Formula  System  Method  Remark  Activation barrier from the adsorbed reactant [eV]
reaction IrCp(CO)2* → Ir(CO)2* + (Cp)* on Ir(111) precovered with 1.9 (Cp) per nm²  surface cell area 1.61 nm²  RPBE//rev-vdW-DF2  an adsorbate's ring lies on the surface, and has nearly left its metal; the layer has a lower arrangement that the search missed  0.53
ligand dissociation (Al(CH3CH(CH2)CH3)3Cl* → Al(CH3CH(CH2)CH3)2Cl* + CH3CH(CH2)CH3*) on the Al termination of Ni2Al3(10-11)  -  rev-vdW-DF2  this method missed its lab check; an earlier saddle may be higher  0.46